At the binary-encounter-Bethe (BEB) theory on Hartree-Fock orbitals with an ωB97M-V threshold level, gaseous Ti(SMe)4 (name: tetrakis(methanethiolato)titanium) (remark: not checked against measurements; Hartree-Fock's electronic state may differ from DFT's) shows a total electron impact ionisation cross-section at 70 eV of 29.2 Å², a total electron impact ionisation cross-section at 100 eV of 27.8 Å², a total electron impact ionisation cross-section at 200 eV of 21.4 Å², a total electron impact ionisation cross-section at 500 eV of 12.3 Å² and a total electron impact ionisation cross-section at 1000 eV of 7.37 Å².

At the binary-encounter-Bethe (BEB) theory on Hartree-Fock orbitals with an ωB97M-V threshold level, gaseous OsCl (name: osmium monochloride) (remark: not checked against measurements; its ionization threshold is unsure; Hartree-Fock's electronic state may differ from DFT's) shows a total electron impact ionisation cross-section at 70 eV of 9.00 Å², a total electron impact ionisation cross-section at 100 eV of 8.63 Å², a total electron impact ionisation cross-section at 200 eV of 6.76 Å², a total electron impact ionisation cross-section at 500 eV of 3.95 Å² and a total electron impact ionisation cross-section at 1000 eV of 2.39 Å².

According to binary-encounter-Bethe (BEB) theory on Hartree-Fock orbitals with an ωB97M-V threshold, gaseous PH(tBu) (name: (tert-butyl)hydridophosphorus) (remark: not checked against measurements) has a total electron impact ionisation cross-section at 70 eV of 14.6 Å², a total electron impact ionisation cross-section at 100 eV of 14.0 Å², a total electron impact ionisation cross-section at 200 eV of 10.8 Å², a total electron impact ionisation cross-section at 500 eV of 6.24 Å² and a total electron impact ionisation cross-section at 1000 eV of 3.75 Å².

At the binary-encounter-Bethe (BEB) theory on Hartree-Fock orbitals with an ωB97M-V threshold level, gaseous NiCl(NH2) (name: amidochloronickel) (remark: not checked against measurements; its ionization threshold is unsure; Hartree-Fock's electronic state may differ from DFT's) shows a total electron impact ionisation cross-section at 70 eV of 8.53 Å², a total electron impact ionisation cross-section at 100 eV of 8.43 Å², a total electron impact ionisation cross-section at 200 eV of 7.01 Å², a total electron impact ionisation cross-section at 500 eV of 4.39 Å² and a total electron impact ionisation cross-section at 1000 eV of 2.76 Å².